First-principles data

| Formula | Symmetry | Theory | Hole-band spin splitting [meV] | Coefficient α of the SOC-induced valence-band spin splitting [eV Å] | Spin splitting of the conduction band [meV] | Coefficient α of the linear-in-k spin splitting in the conduction band [eV Å] |
|---|---|---|---|---|---|---|
| Sr6As2PI3 | C2/m, no. 12 | r2SCAN + SOC | 0.00 | 0.00 | 0.00 | 0.00 |